Calculations on 2H-stacked MoSe2 (P63/mmc) in which chlorine substitutes for 2.08% of the selenium atoms (impurity density 6.7×10²⁰ cm⁻³) (bulk layered crystal, periodic array of neutral dopants, at the undoped r2SCAN+rVV10 lattice, a competing form, site symmetry m) with r2SCAN+rVV10 (remark: not checked against measurements) yield an energy with respect to the energetically favoured geometry of site symmetry 3m of -0.02 eV, an average Cl nearest-neighbor distance of 2.566 Å, a shortest Cl nearest-neighbor distance of 2.498 Å, a maximum nearest-neighbour distance of Cl of 2.701 Å, a displacement Δr of Cl relative to the host lattice site of 0.09 Å and a mag. moment/dopant of 0.98 Bohr magnetons. With RPBE//rev-vdW-DF2, we obtain for the reaction Ru(dmbd)(CO)3* → Ru(CO)3* + dmbd* on Al/Ru-terminated RuAl(110) (dmbd: 2,3-dimethylbutadiene) (remark: this method puts whole depositions too far uphill) a reaction energy E_rxn, non-interacting separate adsorbates of -1.23 eV. Calculations on a single Pb adatom on TiN(111), with a full layer of O in the places of the next N with rev-vdW-DF2 (remark: the same calculation in r2SCAN+rVV10 missed its lab check on barriers; an idealized termination) yield a lowest-barrier direction's hop activation energy of 0.271 eV. Calculations on the Li_Al-Mg_Al complex in wurtzite AlN (P63mc, hexagonal) (charge 0, spin 3/2, about Cs symmetry, nucleus: Li with 4 N at 1.97 to 2.12 Å, part of the defect, 1.97 Å from the atom with the most spin) with r2SCAN on HSE06 geometries yield a ⁷Li Fermi contact coupling A_iso of -4.27 MHz, an axial component b of the ⁷Li hyperfine tensor (A∥ = A_iso + 2b) of -1.34 MHz, an e²qQ/h for ⁷Li of 0.15 MHz and a Voronoi spin population of the atom of 0.102 electrons.